Computed values

When N2OI [R-3m] is calculated with SevenNet-l3i5 (machine-learned potential) (remark: doubtful: it includes the strain energy of another functional's geometry), the formation energy is 2.0 eV/atom. When Ru5Co [P-3m1, trigonal] is calculated with WC, the formation energy is 0.1 eV/atom. We ran DFT-PBEsol on HfNb5N6 [R32, rhombohedral] and found that its formation energy is -1.5 eV/atom. When RuCo2NiSi4 [R-3m, rhombohedral] is calculated with DFT-PBEsol (remark: doubtful: it includes the strain energy of another functional's geometry), the formation energy is -0.5 eV/atom. We ran PET-OMAD-S (machine-learned potential) on ordered SbCl0.5Br2.5 [Amm2, orthorhombic] (remark: doubtful: it includes the strain energy of another functional's geometry) and found that its formation energy is -0.7 eV/atom. We ran DFT-PBE on Cd3SiO [Pm-3m, cubic] and found that its formation energy is 0.1 eV/atom. When Ga3AsSb2 [I-4m2, tetragonal] is calculated with DFT-PBEsol, the formation energy is -0.2 eV/atom. When MgCd2ZnSe4 [R3m, rhombohedral] is calculated with LAK (remark: doubtful: it includes the strain energy of another functional's geometry), the formation energy is -1.0 eV/atom. When In2GaAlSb4 [Pm] is calculated with DFT-PBEsol, the formation energy is -0.1 eV/atom. We ran MACE-MPA-0 (machine-learned potential) on MoIr [P-3m1, trigonal] and found that its formation energy is -0.1 eV/atom. We ran DFT-PBE on Mo4SSe5Te2 [Pm, monoclinic] (remark: doubtful: it includes the strain energy of another functional's geometry) and found that its formation energy is -0.6 eV/atom. We ran DFT-PBEsol on PbSi5 [C2/m] and found that its formation energy is 0.2 eV/atom. When Nb3W3Al2 [Pmm2, orthorhombic] is calculated with rSCAN (remark: doubtful: it includes the strain energy of another functional's geometry), the formation energy is -0.1 eV/atom. When Ba2GeO4 [Pnma, orthorhombic] is calculated with DFT-PBE (remark: doubtful: it includes the strain energy of another functional's geometry), the formation energy is -2.4 eV/atom. When RuWCN [Pmm2, orthorhombic] is calculated with DFT-PBE, the formation energy is 0.3 eV/atom. We ran DFT-PBEsol on AgLi2F3 [I4/mmm, tetragonal] and found that its formation energy is -2.2 eV/atom. When Ti2CN [P4/mmm, tetragonal] is calculated with SevenNet-l3i5 (machine-learned potential), the formation energy is -1.4 eV/atom. We ran SevenNet-l3i5 (machine-learned potential) on Ge2SbAuTe5 [P3m1, trigonal] and found that its formation energy is -0.1 eV/atom. We ran PBE+U on Na11Ag3Mn2O9 [P3, trigonal] and found that its formation energy is -1.3 eV/atom. We ran DFT-PBE on C7Si5 [Cm, monoclinic] and found that its formation energy is 0.4 eV/atom. When Au2In [Amm2, orthorhombic] is calculated with vdW-DF, the formation energy is -0.1 eV/atom. When NbW3S4Se4 [Pm, monoclinic] is calculated with DFT (LDA), the formation energy is -0.9 eV/atom. When GeBiSbTe4 [I-4m2, tetragonal] is calculated with PW91, the formation energy is 0.0 eV/atom. When SnZnO2 [C2/m, monoclinic] is calculated with r2SCAN+D3(BJ), the formation energy is -1.2 eV/atom. We ran PET-OMAD-S (machine-learned potential) on Zr4Al2CN [P-3m1, trigonal] and found that its formation energy is -1.0 eV/atom. When In2Al5P2Sb5 [Cm, monoclinic] is calculated with DFT-PBEsol, the formation energy is -0.2 eV/atom. We ran DFT-PBEsol on a 2D sheet of TaSe2 and found that its formation energy is -0.8 eV/atom. We ran DFT-r2SCAN on Pb2TiNbO6 [Amm2, orthorhombic] (remark: doubtful: it includes the strain energy of another functional's geometry) and found that its formation energy is -2.4 eV/atom. When Sc3AlN4 [C2/m] is calculated with DFT-PBE, the formation energy is -1.7 eV/atom. When NbSn2Se6 [C2/m, monoclinic] is calculated with DFT (LDA) (remark: doubtful: it includes the strain energy of another functional's geometry), the formation energy is -0.5 eV/atom. We ran SevenNet-0 (machine-learned potential) on YScGa2O6 [P-3m1] and found that its formation energy is -2.7 eV/atom. When Cu4SnN4 [P-43m, cubic] is calculated with DFT-r2SCAN (remark: doubtful), the formation energy is 0.7 eV/atom.